DFT results

Task: estimate the HSE06 result for the (110) surface of Ti2PdCu2 [P4/nmm] (9.0 Å film).
Answer: calculated band gap E_g 0.00 eV

Q: What does LDA give for Sc4TaP3N2 [Imm2] (remark: doubtful: it includes the strain energy of another functional's geometry)?
A: The formation energy from the elements is -1.58 eV per atom.

Task: estimate the r²SCAN+SOC result for a neutral Cu vacancy (site 7 of 7) in RhAuCu14 [Amm2] (48-atom cell, from the pure elements) (remark: doubtful: it includes the strain energy of another functional's geometry).
Answer: E_form 1.15 eV

Q: What does WC give for a (010) film of Mg2BN2Br (about 10 Å thick, with Al for the outermost B)?
A: The EA is 3.07 eV.

Task: estimate the HISS result for the (10-10) facet of BaMg2FeH8 [P-3m1] (film thickness 3.9 Å).
Answer: calculated band gap E_g 4.28 eV

Task: estimate the LDA result for FePd4 [I4/m].
Answer: electronic DOS in a window of about ±0.4 eV centered on the Fermi energy 1.167 states/eV per atom, spin polarization ratio near the Fermi energy -29.51 % and largest atomic spin magnetic moment 3.165 μB

Q: What does PBEsol give for a neutral Ir vacancy defect in SrMg8Ir4 [I4/mmm] (52-atom cell, μ_i = μ_i(pure element)) (remark: doubtful: the cell's symmetry or starting geometry may have kept it from a lower structure)?
A: The E_form is 1.60 eV.

Task: estimate the PBEsol result for the (1 1 0) facet of TaPtZn2 [P4mm] (film thickness 8.0 Å).
Answer: E_vac − E_F 4.56 eV

Task: estimate the r2SCAN result for a neutral Cu vacancy in Ti5CuAl4 [P4/mmm] (40-atom cell).
Answer: mean outward NN displacement Δr around the defect -0.019 Å and max. displacement of host atoms 0.045 Å

Q: What does r2SCAN give for the (0 1 0) facet of PbCdSnTe3 [Imm2] (film thickness 9.4 Å)?
A: The calculated band gap E_g is 0.32 eV.

Task: estimate the HSE06 result for the (1 1 0) facet of Y3Co2Ni [P4/mmm] (film thickness 9.4 Å) (remark: doubtful).
Answer: E_vac − E_F 3.48 eV

Q: What does r2SCAN give for Zn substituting for Mn in Heusler Co2MnGa [Fm-3m] (1 in 8) (remark: doubtful)?
A: The M_tot per cell is 35.66 μB.

Task: estimate the HSE06 result for substitutional Sb on the Si site in A15 Nb3Si [Pm-3n] (1 in every 8 substituted).
Answer: electronic DOS in a window of about ±0.4 eV centered on the Fermi energy 0.839 states/eV per atom

Task: estimate the r²SCAN+SOC result for a neutral Pt vacancy (next to 4 In, 6 Pd and 2 Pt) in PtPdIn [C2/m] (36-atom cell, from the pure elements) (remark: doubtful: it includes the strain energy of another functional's geometry).
Answer: E_form 0.80 eV

Task: estimate the PBEsol+DMFT result for the (1 0 0) facet of YNi4Sb2 [P42/mnm] (film thickness 11.1 Å).
Answer: largest long-lived d-shell local moment in the paramagnetic state 0.230 μB, highest instantaneous on-site magnetic moment of the d electrons 1.001 μB and quasiparticle mass renormalisation 1.494

Q: What does SG4 give for the (11-20) facet of AgNiS2 [P63/mmc] (film thickness 5.0 Å)?
A: The E_vac − E_F is 5.13 eV.

Q: What does MS2 give for a neutral O interstitial in Sc2S3 [C2/c] (30-atom cell, Sc-rich) (remark: doubtful: it includes the strain energy of another functional's geometry)?
A: The E_form is -1.08 eV.

Task: estimate the BEEF-vdW result for Mo5Ag [C2/m] (remark: doubtful: it includes the strain energy of another functional's geometry).
Answer: formation energy from the elements 0.32 eV per atom

Task: estimate the optPBE-vdW result for substitutional Pb on the Ti site in Ti2ZnN [P63/mmc] (1 in every 16 substituted).
Answer: substitution energy E_sub 3.35 eV

Q: What does HSEsol give for TaNi3 [Pm-3n]?
A: The electronic DOS in a window of about ±0.4 eV centered on the Fermi energy is 0.514 states/eV per atom.

Task: estimate the PBEsol result for the (311) surface of VIr3 [Pm-3m] (5.7 Å film).
Answer: E_vac − E_F 4.84 eV

Q: What does PBEsol give for ZrNbFe2Co2 [Imm2]?
A: The mean bond length at the Fe site for 6-fold coordination is 2.381 Å.

Task: estimate the r²SCAN+D3(BJ) result for a sheet of Sb6S2Se2Te5 [C2/m] (1-layer-thick film).
Answer: mean nearest-neighbour (NN) spacing 2.850 Å, vertical distance between the top and bottom atoms 7.447 Å, a-axis lattice constant 4.128 Å and lattice parameter b 21.37 Å

Task: estimate the BEEF-vdW result for the (110) surface of Nb5Pd4Au [P4/mmm] (7.9 Å film) (remark: doubtful: it includes the strain energy of another functional's geometry).
Answer: surface formation energy 2.07 J/m^2

Q: What does r2SCAN give for Ta17NiB12 [Amm2]?
A: The a-axis lattice constant is 9.858 Å, the lattice parameter b is 8.649 Å and the cell length c is 8.763 Å.

Task: estimate the LDA result for a (110) film of Sc2ZrZn (about 9 Å thick (on the ordered crystal's own axes), with Al for the outermost Sc) (remark: doubtful).
Answer: electronic DOS in a window of about ±0.2 eV centered on the Fermi energy 0.716 states/eV per atom

Q: What does LDA give for the (0 1 0) facet of SrFeN2 [P21/c] (film thickness 15.3 Å) (remark: doubtful: it includes the strain energy of another functional's geometry)?
A: The surface formation energy is 1.34 J/m^2.

Q: What does PBEsol give for Pd4Ag5 [I4/mmm] (remark: doubtful: the average over energy may be far from the value at the Fermi level itself, and can even change the other way)?
A: The electronic DOS in a window of about ±0.4 eV centered on the Fermi energy is 0.591 states/eV per atom.

Q: What does PBEsol give for the (11-20) facet of LaPdGaAl [R3m] (film thickness 8.5 Å)?
A: The E_vac − E_F is 3.81 eV.

Task: estimate the PBEsol result for Fe4CoNiSn6 [Immm].
Answer: net magnetization 0.38 μ_B/atom

Q: What does HSE06 give for SrP3 [C2/m]?
A: The calculated largest energy gap near the Fermi level is 0.977 eV and the calculated E_gap (HOMO-LUMO) is 0.977 eV.

Task: estimate the LDA result for the (100) surface of In2AlPAs2 [I-4m2] (8.3 Å film).
Answer: VBM depth below vacuum 5.29 eV